MACE-MPA-0 (machine-learned potential) run on In4Sn4BiSb3 (space group P3m1) finished: Hill shear modulus = 12.58 GPa, E_VRH = 33.15 GPa, C11 = 48.93 GPa, C12 = 17.98 GPa, C13 = 25.91 GPa, C33 = 35.22 GPa